Calculated properties

* thermal ALD of RuAl on Al-terminated RuAl(100) from Ru(dmbd)(CO)3, then Al(C2H5)3, doses: 10 Pa for 2 s then 100 Pa for 10 s, with 5 s purges, dmbd: 2,3-dimethylbutadiene: a mean-field microkinetic model on r2SCAN+rVV10//rev-vdW-DF2 (worse than guessing on published processes) (remark: this model missed its lab check; growth from the precursor alone may be false; the model has no sink for the precursor's carbon, so any that stays limits growth; no growth of RuAl, with solid C favoured; that may be false, as this functional puts deposition too far uphill) net Al growth per cycle at 100 °C 0.00 atoms/nm², net Ru growth per cycle at 100 °C 0.00 atoms/nm²